{"formula": "Ge5Te3", "sg": "R-3m", "xc": "r2SCAN+rVV10", "mass per unit volume [g cm⁻³]": 6.50, "ΔE vs. competing phases [meV/atom]": 158, "cohesive energy per atom [eV per atom]": 3.37, "total density of states (TDOS) at EF [per eV per atom]": 0.50}
{"formula": "CuGaIn2O5", "sg": "C2/m, #12", "xc": "DFT-r2SCAN", "formation enthalpy [eV per atom]": -1.67}
{"formula": "KSbTe2", "sg": "C2/c, #15", "xc": "an optimally tuned hybrid (PBE-based)", "tuned amount of Fock exchange in the short range [%]": 30.4, "quadratic spread of the Wannier function used to tune the functional [Å²]": 2.98}
{"formula": "CVZn", "sg": "P4/nmm, #129", "xc": "PET-MAD, harmonic, on a structure that the potential relaxed and DFT didn't", "minimum optical mode frequency at Γ from a machine-learning force field (MLFF, imaginary modes negative) [cm^-1]": -4, "highest Γ-point phonon frequency without LO-TO splitting (machine-learning potential) [cm^-1]": 648, "MLIP-predicted frequency of the softest cell-doubling mode (negative for an unstable mode) [cm^-1]": -34, "most negative phonon frequency (MLIP, 0 if no imaginary modes) [cm^-1]": -35, "highest phonon wavenumber calculated with a machine-learning force field [cm^-1]": 756}